Within rev-vdW-DF2, the reaction AlCpI2* → AlI2* + (Cp)* on Al/Ir-terminated IrAl(110) (remark: further bonds break past the saddle) is found to have a Al-C distance in the transition state (breaking bond) of 3.43 Å, a magnitude of the transition state's imaginary frequency (rigid slab) of 123 cm-1, a net Bader charge on the adsorbate in the transition state of -0.21 e and a zero-point correction to the forward barrier of -0.03 eV.

the reaction Al(C2H5)(dmap)* → Al(dmap)* + C2H5* on Al-terminated θ-CuAl2(001) (dmap: 1-dimethylamino-2-propoxide) was studied in rev-vdW-DF2, where its Al-C distance in the transition state (breaking bond) equals 2.50 Å, its magnitude of the transition state's imaginary frequency (rigid slab) equals 72 cm-1, its net Bader charge on the adsorbate in the transition state equals -0.54 e and its zero-point correction to the forward barrier equals -0.03 eV.

the transfer of CH3CH(CH2)CH3 from adsorbed Al(CH3CH(CH2)CH3)I to the Al-terminated γ-TiAl(110) surface to leave adsorbed AlI was studied in rev-vdW-DF2, where its Al-C distance in the transition state (breaking bond) equals 2.61 Å, its magnitude of the transition state's imaginary frequency (rigid slab) equals 41 cm-1, its net Bader charge on the adsorbate in the transition state equals -0.99 e and its zero-point correction to the forward barrier equals -0.02 eV.

the reaction Al(CH3)2* → Al(CH3)* + CH3* on Al-terminated RuAl(100) was studied in rev-vdW-DF2, where its Al-C distance in the transition state (breaking bond) equals 3.56 Å, its magnitude of the transition state's imaginary frequency (rigid slab) equals 32 cm-1, its net Bader charge on the adsorbate in the transition state equals -1.17 e and its zero-point correction to the forward barrier equals -0.03 eV.

the reaction Al(CH3CH(CH2)CH3)2(N(CH3)2)* → Al(CH3CH(CH2)CH3)(N(CH3)2)* + CH3CH(CH2)CH3* on Al-terminated Al3Ta(110) was studied in rev-vdW-DF2 (remark: the saddle is mainly another motion than the bond's breaking), where its Al-C distance in the transition state (breaking bond) equals 2.08 Å, its magnitude of the transition state's imaginary frequency (rigid slab) equals 16 cm-1, its net Bader charge on the adsorbate in the transition state equals -0.60 e and its zero-point correction to the forward barrier equals 0.01 eV.

detachment of CH2CHCH2 from surface-bound Al(CH2CHCH2), with both CH2CHCH2 and Al staying adsorbed, on Al/Co-terminated CoAl(110) was studied in rev-vdW-DF2, where its Al-C distance in the transition state (breaking bond) equals 2.93 Å, its magnitude of the transition state's imaginary frequency (rigid slab) equals 51 cm-1, its net Bader charge on the adsorbate in the transition state equals 0.15 e and its zero-point correction to the forward barrier equals 0.00 eV.

the surface reaction Al(CH3)Cl_ads → AlCl_ads + CH3_ads at the Al/Ni-terminated (110) surface of NiAl was studied in rev-vdW-DF2, where its Al-C distance in the transition state (breaking bond) equals 2.99 Å, its magnitude of the transition state's imaginary frequency (rigid slab) equals 76 cm-1, its net Bader charge on the adsorbate in the transition state equals 0.05 e and its zero-point correction to the forward barrier equals -0.02 eV.

the reaction Al(MeCp)I2* → AlI2* + (MeCp)* on Al/Sc-terminated Al3Sc(111) was studied in rev-vdW-DF2, where its Al-C distance in the transition state (breaking bond) equals 2.21 Å, its magnitude of the transition state's imaginary frequency (rigid slab) equals 32 cm-1, its net Bader charge on the adsorbate in the transition state equals -0.91 e and its zero-point correction to the forward barrier equals -0.01 eV.

Al(CH3)(ads) → Al(ads) + CH3(ads) on Mo(111) was studied in rev-vdW-DF2, where its Al-C distance in the transition state (breaking bond) equals 3.51 Å, its magnitude of the transition state's imaginary frequency (rigid slab) equals 54 cm-1, its net Bader charge on the adsorbate in the transition state equals 0.01 e and its zero-point correction to the forward barrier equals -0.02 eV.

Within rev-vdW-DF2, the reaction of Al(CH3CH(CH2)CH3)3Cl* with Rh(CO)2* to give Al(CH3CH(CH2)CH3)2Cl* and Rh(CH3CH(CH2)CH3)(CO)2* on the Al/Rh-terminated (110) surface of RhAl is found to have a Al-C distance in the transition state (breaking bond) of 2.34 Å, a C-Rh distance in the transition state (forming bond) of 2.23 Å, a magnitude of the transition state's imaginary frequency (rigid slab) of 96 cm-1, a net Bader charge on the adsorbate in the transition state of -1.41 e and a zero-point correction to the forward barrier of 0.10 eV.

Al(CH3)ClF* dissociation to AlClF* + CH3* on Al3Ti(110)-Al was studied in rev-vdW-DF2, where its Al-C distance in the transition state (breaking bond) equals 2.69 Å, its magnitude of the transition state's imaginary frequency (rigid slab) equals 51 cm-1, its net Bader charge on the adsorbate in the transition state equals -1.35 e and its zero-point correction to the forward barrier equals -0.01 eV.

Within rev-vdW-DF2, the reaction Al(acac)(CH3)2* → Al(acac)(CH3)* + CH3* on Rh(111) (acac: acetylacetonate) is found to have a Al-C distance in the transition state (breaking bond) of 2.85 Å, a magnitude of the transition state's imaginary frequency (rigid slab) of 114 cm-1, a net Bader charge on the adsorbate in the transition state of 0.02 e and a zero-point correction to the forward barrier of -0.03 eV.